r2SCAN gives interstitial O at the asymmetric 52.2° grain boundary (3 -4 0)/(2 -11 10) (Σ75) in CsCl-type RuAl (site ranked 41 of 127 from the most stable by a learned potential, 0.75 solute atoms per nm²) (remark: not checked against measurements) an E(segregated) − E(most stable site in bulk RuAl) of -0.46 eV.